Computed values

LiAg3Br4 (space group C2/m) was studied in PBE0@PBE, where its calculated direct gap Eg,dir equals 3.303 eV.

When bulk BaO (NaCl type, Fm-3m) is measured, the smallest direct gap is 3.98 eV (single crystal, 2 K, direct gap at X point). Within GGA-PBEsol, the (001) face of rock-salt BaO (space group Fm-3m) (t_film = 8.2 Å) is found to have a calculated direct gap Eg,dir of 2.215 eV.

The (10-11) surface of CaZn2As2 (space group P-3m1) (12.9 Å film) was studied in PW91, where its calculated direct gap Eg,dir equals 0.934 eV.

Within HSE06, a slab cut parallel to the (001) plane of PbSe (ca. 9 Å thick) is found to have a calculated direct gap Eg,dir of 1.338 eV.

Within PBE0@PBE, a (001) film of SiO2 (about 9 Å thick, with Se for the outermost O) is found to have a calculated direct gap Eg,dir of 4.386 eV.

The (100) face of ZrGe2SiO8 (space group Cmmm) (t_film = 9.3 Å) was studied in r²SCAN, where its calculated direct gap Eg,dir equals 1.472 eV.

Within HSE06, the (11-20) face of GeSi2 (space group P3m1) (3.9 Å slab, dangling bonds saturated with H) is found to have a calculated direct gap Eg,dir of 2.850 eV.

ordered Mg0.75Zn0.25O (space group R-3m) was studied in HSEsol, where its calculated direct gap Eg,dir equals 5.131 eV.

When SiC (F-43m) is measured, the smallest direct gap is 6.0 eV (3C, 298 K). zinc-blende SiC was studied in r2SCAN+D4, where its calculated direct gap Eg,dir equals 5.053 eV.

An ultrathin sheet of ordered Cd0.5Hg0.5Br2 (space group C2/m) (2-layer) was studied in PBE+D3(BJ), where its calculated direct gap Eg,dir equals 2.014 eV.

The (010) face of double perovskite LiLa2TaO6 (t_film = 8.6 Å) was studied in HSE06@PBE, where its calculated direct gap Eg,dir equals 5.119 eV.

A slab cut parallel to the (100) plane of ZrO2 (ca. 8 Å thick, outermost oxygen exchanged for selenium) was studied in PBE0@PBE, where its calculated direct gap Eg,dir equals 4.064 eV.